Ta4 V1 (#69), (010) surface, 4.6 Å film
functional: DFT (PBEsol)
surface energy γ: 2.57 J/m^2

Mo2 Ta2 W1 (#12), (100) surface, 6.5 Å film
functional: PET-MAD-S 1.6 (machine-learned potential)
surface energy γ: 3.10 J/m^2

Cu1 Ti2 (#139), (100) surface, 5.8 Å film
functional: PET-OMat-S (machine-learned potential)
surface energy γ: 1.98 J/m^2

Co2NiSi6 (I4/mmm), (100) surface, 5.6 Å film
functional: DFT (PBEsol)
surface energy γ: 1.91 J/m^2

AlN (Fm-3m), (110) surface, 4.3 Å film
functional: SevenNet-l3i5 (machine-learned potential)
surface energy γ: 3.30 J/m^2

Al2 As3 Ga1 (#44), (010) surface, 6.0 Å film
functional: DFT (PBEsol)
surface energy γ: 0.88 J/m^2

Co1 O1 Pt1 Se1 (#160), (11-20) surface, 9.4 Å film
functional: revPBE
remark: doubtful: it includes the strain energy of another functional's geometry
surface energy γ: 0.35 J/m^2

Pd1 Pt1 Si2 (#11), (010) surface, 5.3 Å film
functional: SevenNet-l3i5 (machine-learned potential)
surface energy γ: 1.27 J/m^2